Computed values

When an isolated 0.67 nm thick (100) slab of tetragonal niobium phosphide NbP [I4<sub>1</sub>md] (4-atomic-layer slab, ordered N adsorption on the top side at a coverage of 2.6 × 10¹⁴ atoms/cm²) is calculated with r2SCAN meta-GGA (remark: magnetic here, unlike the bulk, perhaps spuriously), the perpendicular offset Δz of N above the highest-lying atom of the film is 0.94 angstrom and the minimum distance between adsorbed N and its nearest Nb neighbor is 1.91 angstrom.
When O on P's site next to Si on Ga's site in zinc-blende GaP [F-43m] (charge 0, atom: Ga with 1 O at 1.97 Å and 3 P at 2.33 to 2.45 Å, 2.0 Å from the defect) is calculated with r2SCAN ΔSCF (remark: such values missed their lab check, which had only other elements; one k-point can split like atoms by about 0.3 eV), the Ga 2p core-level shift (CLS) referenced to the ideal bulk crystal is 0.39 eV, the Ga 2p BE shift due to initial-state effects, relative to the perfect lattice is 0.17 eV and the screening contribution to the Ga 2p binding-energy shift with respect to the pristine crystal is 0.22 eV.
When one impact of a neutral 75 eV Ar atom on F-Si(100)(2×1) with one Si-F bond on each dimer atom (0° incidence, aimed 0.1 Å from the midpoint of the widest opening between the uppermost atoms, line of flight 1.89 Å from a Si atom lying 1.2 Å beneath the top and 0.15 Å from another Si atom lying 2.5 Å beneath the top, T<sub>slab</sub> = 0 K, at the force maximum on the projectile) is calculated with PBEsol on r2SCAN geometries (remark: not checked against measurements; one trajectory, not a mean), the potential energy with respect to the substrate at rest and the projectile at infinite separation is 33.91 eV.
We ran r2SCAN ΔSCF on a Ga atom (with a share of the trapped electrons; neighbours O at 1.89, 1.90 and 1.91 Å; nearest metal In at 2.66 Å; 1.63 Å from the defect) at an O vacancy holding one H (charge -1; as H on metal; the missing O was bonded to 1 In, 1 Ga and 2 Zn; nearest metals In at 1.6 Å, Ga at 1.6 Å, Zn at 2.5 Å, Ga at 2.9 Å and Zn at 2.9 Å) in amorphous In-Ga-Zn oxide (In:Ga:Zn = 1:1:2) (remark: not checked against measurements; a learned potential made the glass; metals trap two of the electrons, and in HSE06 such forms are almost never as stable as charge +1; without the cell's charged background, about 0.2 eV higher per unit of positive charge) and found that its Ga 2p chemical shift in binding energy, referenced to the average of all Ga sites in the defect-free film is -0.57 eV.
When a selenium dopant on an oxygen site (Se<sub>O</sub>) in bixbyite In<sub>2</sub>O<sub>3</sub> [Ia-3] (overall spin moment 0 μB when the defect charge is +6, 1 μB when it is +5) is calculated with HSE06 hybrid DFT (remark: it has rearranged away from the named sites; one charge is never the lowest (negative U); an unsure charge correction; one vibration describes it poorly; the host also self-traps holes; such barriers missed their lab check, and real ones can be far lower), the classical hole capture barrier at charge +5 from the configuration coordinate diagram is 0.62 eV.
When a surface Zr atom (bonded to 6 O, and to Cl of the adsorbate; 1.3 Å below the adsorbate-free surface's top heavy atom; one of 4 alike) beside reacted WCl6 (split into Cl5W (on O and Zr) and Cl (on Zr)) on bare, unpassivated (-111) surface of the monoclinic polymorph of ZrO<sub>2</sub> (coverage 0.75 × 10¹⁴ cm⁻²) is calculated with r2SCAN+rVV10 (remark: other products may be lower), the smallest bond length d(Zr–O) is 2.08 angstrom, the longest Zr–O bond length is 2.23 angstrom and the Zr–Cl(ads) bond length is 2.58 angstrom.
We ran rev-vdW-DF2 on SiH3SiH2SiH2 adsorbed on Si-terminated NbSi2(10-12) precovered with 3.9 N(CH3)2 per nm² (1.53 nm² cell) (remark: the layer rearranges into a higher form than its reference, and a lower one may exist; an adsorbate has partly split; an adsorbed state may be short-lived) and found that its sum of net atomic Bader charges over the adsorbate is -0.61 e, its change in surface work function after adsorption is 0.34 eV and its highest harmonic vibrational frequency of the adsorbate is 2158 cm-1.
When the etch reaction SrF2(s) + NH3(g) → SrF2(NH3)(g) of bulk solid SrF<sub>2</sub> [Fm-3m] is calculated with rev-vdW-DF2//r2SCAN+rVV10 (remark: only r2SCAN+rVV10 has a lab check's verdict), the total reaction energy per atom removed is 3.39 eV.
We ran harmonic transition-state theory on r2SCAN+rVV10//rev-vdW-DF2 on the CF<sub>2</sub>CCHCCF* → CCCHCCF<sub>2</sub>* + F* step on the (101) face of Al/Cu-terminated θ-CuAl<sub>2</sub> (remark: the same calculation in rev-vdW-DF2 missed its lab check on barriers; the surface itself rearranges) and found that its log10 k<sub>fwd</sub> (s⁻¹) at 200 °C is 8.1, its log10 k<sub>fwd</sub> (s⁻¹) at 300 °C is 9.0, its log10 k<sub>fwd</sub> (s⁻¹) at 400 °C is 9.6, its log10(k<sub>rev</sub>/s⁻¹) at 300 °C, per site at unit coverages is -9.4 and its log10 of the reactive sticking coefficient at 300 °C is 0.0.
We ran B2GP-PLYP-D3(BJ)//ωB97X-D3(BJ) on the gas-phase dissociative ionization e⁻ + SeMe(OtBu) → SeMe⁺ + OtBu + 2 e⁻ (remark: not checked against measurements) and found that its thermochemical threshold at 0 K is 11.13 eV.
When a Zn atom (bonded to 4 O at 1.92 to 2.00 Å) (the highest in coupling of 3 such) in amorphous In-Zn oxide (In:Zn = 1:5) (defect-free, quenched sample 6) is calculated with r2SCAN meta-GGA (remark: such values missed their lab check; a learned potential made the glass), the ⁶⁷Zn quadrupole coupling constant (C_Q) is -7.8 MHz and the η<sub>Q</sub> is 0.62.
When CH2CHCC adsorbed on Al-terminated Ni2Al3(10-11) is calculated with optB88-vdW//rev-vdW-DF2 (remark: the same calculation in rev-vdW-DF2 missed its lab check), the formation energy w.r.t. CH<sub>4</sub>(g) + H<sub>2</sub>(g) is 3.97 eV.
We ran RPBE at r2SCAN's lattice on the fluorine–manganese complex (F<sub>N</sub>–Mn<sub>Ga</sub>) in wurtzite GaN [P6<sub>3</sub>mc] (Cs-symmetric defect, net charge +1) and found that its average distance between the defect F atom and 3 neighboring Ga atoms is 2.154 angstrom.
We ran HISS on a fluorine dopant on an oxygen site (F<sub>O</sub>) in hexagonal La<sub>2</sub>O<sub>3</sub> (oxygen site having 6 lanthanum neighbours, mean distance 2.73 Å, excess of spin-up over spin-down worth 1 μB at charge 0 and 0 μB at charge -1, charge -1 relaxed to a metastable form) (remark: the host itself traps this carrier about as well; this method missed its lab check) and found that its acceptor ionization energy (0/-) is 5.73 eV and its (0/-) charge transition level below the CBM is 0.17 eV.
When a Zn atom (bonded to 4 O at 1.98 to 2.14 Å) in non-crystalline In-Zn oxide of metal composition In:Zn = 2:1 (melt-quench model no. 4, without defects) is calculated with r2SCAN meta-GGA (remark: such values missed their lab check; a learned potential made the glass; the sign means little, as η is near 1), the ⁶⁷Zn quadrupole coupling constant (C_Q) is 18.3 MHz and the η<sub>Q</sub> is 0.96.
We ran r2SCAN meta-GGA on Mn in place of Ni at the NiAl(110)/Ta(110) (bcc) coincidence interface (solute coverage 1 atom per 0.70 nm², 2:3 coincidence cell, 0° rotation, Ta strained 0.1% and 0.1%) (remark: this method missed its lab check; an idealized interface, with no sites tried inside the Ta; the conductor would break within itself first) and found that its change in Griffith work of interfacial separation per solute atom (Rice-Wang, negative if embrittling), solute on the tantalum fracture surface is 0.40 eV and its ΔW<sub>sep</sub> (solute on the Ta fracture surface) is 0.09 J/m^2.
When the recoil ejection of HCl from the surface of non-crystalline Al<sub>2</sub>O<sub>3</sub> with OH, rearranged, then with added HCl at an areal density of 7.2 nm⁻² (one trajectory at 0 K in a 1.11 nm² cell, HCl (no covalent bonds to the surface, Cl highest) recoiling as a whole along the outward normal with 0.3336 eV) is calculated with r2SCAN molecular dynamics (remark: may be off, as the trajectory didn't conserve energy well; a learned potential made the glass), the maximum restoring force on HCl is 0.17 eV/Å, the outward normal displacement Δz of HCl at the force maximum is 0.61 angstrom, the ejection angle from the surface normal as the HCl clears the surface is 23 °, the lateral center-of-mass kinetic energy of HCl upon detachment from the surface is 0.02 eV, the kinetic energy of the HCl group about its centre of mass as it comes free is 0.00 eV and the kinetic energy E<sub>k</sub> of the slab as the HCl comes free of the surface is 0.03 eV.
We ran HSEsol on P on Si's site next to Y on Zr's site in ZrSiO4 [I41/amd] (in its lowest form at each charge) (remark: the supercell may bias an open shell's anisotropy; not checked against measurements) and found that its dE_f/dε_∥ ((001) biaxial strain, tension positive, charge state +1, E<sub>F</sub> = E<sub>VBM</sub>) is -174 meV/%, its dE_f/dε for uniaxial stress ∥ [100] (ε > 0 in tension, q = +1, E<sub>F</sub> = E<sub>VBM</sub>, min. over orientations) is -88 meV/% and its formation energy change per unit tensile strain under [100] uniaxial stress, highest value over orientations, q = +1, E<sub>F</sub> at the valence band maximum is -77 meV/%.
When the reaction Mn* + dmpe(g) → Mn(dmpe)* (dmpe = 1,2-bis(dimethylphosphino)ethane) at a top Mn atom (originally bonded to 5 Cl) on MnCl2(10-14) (1.58 nm² cell) is calculated with rev-vdW-DF2//r2SCAN+rVV10 (remark: not checked against measurements), the reaction energy of the ligand uptake step is -1.91 eV.
When a short-circuited stack of SrO-ended SrRuO<sub>3</sub>(001) bottom electrode, tetragonal P4mm BaTiO<sub>3</sub> (001) film and SrO-ended SrVO<sub>3</sub>(001) top electrode (17 cation planes thick, ending in TiO2, cubic perovskite SrRuO3 and cubic perovskite SrVO3 strained to fit the film, abrupt single-domain model, polarized away from the top interface, reached by spontaneous reversal from the opposite polarity, planes counted from the interface that the polarization points away from) is calculated with r2SCAN+rVV10 (remark: not checked against measurements), the layer-resolved density of states at E<sub>F</sub> for cation layer 13 is 0.00034 per eV per cation, the layer-resolved density of states at E<sub>F</sub> for cation layer 14 is 3.2e-05 per eV per cation, the layer-resolved density of states at E<sub>F</sub> for cation layer 15 is 0.0048 per eV per cation, the layer-resolved density of states at E<sub>F</sub> for cation layer 16 is 0.0014 per eV per cation and the layer-resolved density of states at E<sub>F</sub> for cation layer 17 is 0.080 per eV per cation.
When the band of the antisymmetric N-C stretch of CH3 bonded to N (mixed with the rock of CH3 bonded to N; the higher in wavenumber of 2 such; one mode per cell) at the reacting site before the step NMe2* + H* → HNMe2 (earlier: HNMe2 dissociates at a bond to H) on bare Ir(111) (1.0 nm² cell) is calculated with rev-vdW-DF2 (remark: such values missed their lab check in r2SCAN+rVV10), the wave number (harmonic) is 1106 cm-1.
When CaTiO<sub>3</sub> in the perovskite structure with 1 Na and 1 F substituting for Ca and O, respectively, per 8 f.u. (lowest-energy configuration found, zero stress, space group Pm, pseudocubic axes with a ≤ b ≤ c) is calculated with r2SCAN+rVV10 (remark: not checked against measurements; the perovskite cell's tilts and polarity may come from its cation order; the cell is polar, so this may be a frozen ferroelectric's response; includes local shifts around the defects), the ionic polarization calculated from formal charges is 12.9 μC cm⁻².
We ran HSE06 hybrid DFT on N on O's site next to interstitial H in rhombohedral LaAlO3 [R-3c] (in its lowest form at each charge) (remark: rough, as the host's stress is far from linear; the pair may not be bound; not checked against measurements) and found that its algebraically smallest eigenvalue of P<sub>ij</sub>, the elastic dipole tensor, in the -2 charge state with E<sub>F</sub> at the valence-band edge (positive if the crystal expands) is 2.2 eV, its intermediate principal value of the force dipole tensor (elastic dipole, positive for dilation of the crystal) in the -2 charge state, E<sub>F</sub> at the valence band top is 14.5 eV and its P<sub>1</sub> in the -2 charge state for E<sub>F</sub> = E<sub>v</sub> (elastic dipole principal values ordered P<sub>1</sub> ≥ P<sub>2</sub> ≥ P<sub>3</sub>, positive for dilatation of the crystal) is 20.5 eV.
We ran transition-state theory on RPBE//r2SCAN+rVV10 on the reaction SnH3* → SnH2* + H* (decomposition of an adsorbed fragment; the group's H moves to a surface Ge atom that is bonded to its site, and its Sn atom bonds to a surface Ge atom that is bonded to its site) at neighbouring atoms of two dimers in one row (Ge-SnH3 and Ge-H) on Ge(001)-(2×1) with no spectator adsorbates around the reaction site (2.56 nm² surface cell) (remark: r2SCAN+rVV10 missed its lab check on barriers; a state with two lone dangling bonds may have a lower, spin-polarized form; this method's largest rise lies between other states) and found that its log k (base 10, s⁻¹), 300 °C is 10.3, its log k (base 10, s⁻¹), 400 °C is 10.6 and its log k (base 10, s⁻¹), 500 °C is 10.8.